PBEsol+DMFT run on Cu2RhTi(100) in I4/mmm, tetragonal, t_film = 5.3 Å finished: largest local d moment surviving at long times in the paramagnet = 0.321 Bohr magnetons, maximum instantaneous local moment of a d shell = 1.679 Bohr magnetons, quasiparticle mass enhancement = 1.210
PBEsol+DMFT run on VIr3 in Pm-3m, As substituting for Ir, 16.7% As finished: largest local d moment surviving at long times in the paramagnet = 0.615 Bohr magnetons, maximum instantaneous local moment of a d shell = 1.900 Bohr magnetons
PBEsol+DMFT run on Hf2Zr2VN5 in C2/m, (110) surface, 11.9 Å film finished: largest local d moment surviving at long times in the paramagnet = 1.827 Bohr magnetons, maximum instantaneous local moment of a d shell = 2.366 Bohr magnetons
PBEsol+DMFT run on VTe3 in P21/m, monoclinic, nanosheet, 2 layers thick finished: largest local d moment surviving at long times in the paramagnet = 0.956 Bohr magnetons, maximum instantaneous local moment of a d shell = 2.088 Bohr magnetons, quasiparticle mass enhancement = 1.949